Computed values

When NiRu3Ir12 (P4/mmm) is calculated with DFT (r2SCAN), the bulk modulus K is 355 GPa.

When Mn3PaSe6 (R3) is calculated with DFT (r2SCAN), the local magnetic moment on Pa is 0.41 μ_B.

We ran hybrid DFT (HSE06) on GaTiSbO6 (P4_2nm) and found that its computed smallest valence-to-conduction band separation at the same k-point is 3.43 eV, its computed SOC-corrected band gap is 3.43 eV and its computed lowest direct bandgap including spin-orbit interaction is 3.43 eV.

We ran r²SCAN+rVV10 on Ca2GaSbP (P2_1/m) and found that its Ga 4s electron count per atom (filled states) is 1.2, its barycentre of the filled part of the Ga 4s band referenced to the Fermi energy is -7.27 eV, its Ga 4p electron count per atom (filled states) is 2.4, its Sb 5s electron count per atom (filled states) is 1.6, its barycentre of the filled part of the Sb 5s band referenced to the Fermi energy is -9.45 eV and its Sb 5p electron count per atom (filled states) is 4.0.

We ran DFT (r2SCAN) on SnRuSe (P2_1/c) and found that its density of states at the Fermi level is 0.69 per eV per atom.

We ran r²SCAN+rVV10 shifted to the HSE06 gap on NaTlO (Pmmn) and found that its long-wavelength refractive index is 2.64, its ε_∞ is 6.96, its refractive index n (λ = 589 nm) is 3.54, its static electronic birefringence is 0.206, its birefringence at a wavelength of 589 nm is 1.147 and its direct absorption onset at α = 1 μm⁻¹ is 1.91 eV.

We ran DFT (r2SCAN) on Na2YOsO6 (P2_1/c) and found that its formation energy from the elements is -2.06 eV per atom.

We ran DFT (r2SCAN) on Mo2Rh9Pd (P4/mmm) and found that its width of the hyperbolic frequency range is 0.00 eV and its average interband ε₂ between 800 and 2500 nm is 96.

We ran r²SCAN shifted to the HSE06 gap+SOC on BiAlF6 (R-3) and found that its direct absorption onset at α = 1 μm⁻¹ is 6.07 eV, its computed E_onset − E_g is 0.03 eV, its direct absorption onset at α = 10 μm⁻¹ is 6.08 eV, its α_dir(589 nm) is 0.00 per μm and its ideal PCE at 0.5 μm absorber thickness (direct transitions only) is 0.0 %.

We ran r²SCAN+rVV10 on SeBrCl3 (Cc) and found that its Se–Cl nearest-neighbor distance is 2.20 Å and its Se–Br nearest-neighbor distance is 2.35 Å.

When Mn2FeAs (F-43m) is calculated with DFT (r2SCAN), the cell volume per atom is 12.9 Å^3/atom.

We ran r²SCAN+rVV10 on BaSrSb3 (Pnna) and found that its d_NN(Sb–Sb) is 2.93 Å, its Sr–Sb nearest-neighbor distance is 3.37 Å and its Ba–Sb nearest-neighbor distance is 3.48 Å.